Computed values

According to r2SCAN+rVV10, lead(II) titanate (PbTiO3) in R-3, No. 148 has a net magnetic moment μ of 0.00 μ_B/atom.

At the DFT (r2SCAN) level, MgB2O4 in Pccn shows a net magnetic moment μ of 0.00 μ_B/atom.

According to r2SCAN+U, the indium vanadium oxide InVO3 in Ibca, No. 73 has a net magnetic moment μ of 0.00 μ_B/atom.

According to r2SCAN+U, the lithium vanadium fluoride LiVF3 in R3c, No. 161 has a net magnetic moment μ of 0.60 μ_B/atom.

At the r2SCAN+U level, the copper oxide Cu5O4 in P4/mbm, No. 127 shows a net magnetic moment μ of 0.00 μ_B/atom.

At the DFT (r2SCAN) level, the magnesium tungsten nitride Mg3W7N12 in R-3, No. 148 shows a net magnetic moment μ of 0.00 μ_B/atom.

At the DFT (r2SCAN) level, SiNCl in Pca21, No. 29 shows a net magnetic moment μ of 0.00 μ_B/atom.

At the DFT (r2SCAN) level, SrZnSb3 in P21/m shows a net magnetic moment μ of 0.00 μ_B/atom.